amorphous InGaZnO4 with no adsorbates or capping groups, etch step COF2(g) → COF (on 1 Ga and 1 O) + F (on 2 Zn) (COF2 breaking its C-F bond), cell area 1.16 nm² by r2SCAN+rVV10 (remark: one patch of a glass that a learned potential made; the saddle covers only a later part of the step) => scissile F–C bond length in the transition structure 1.46 Å